Simulation summary

## tetragonal HfTiIrAl8 (space group I4/mmm)
TM results
remark: doubtful: it includes the strain energy of another functional's geometry
energy of mixing ΔE_mix (reference states: Hf2IrAl8 and Ti2IrAl8, both in space group P4/mmm): 4.351 meV/atom